First-principles data

crystal	space group	method	ω_p (maximum over directions) [eV]	difference between the maximum and minimum plasma frequencies [eV]
CaN₂	I4/mmm	r2SCAN+rVV10	1.82	0.93
PrPtSb	P6₃mc	r2SCAN+rVV10	2.54	0.93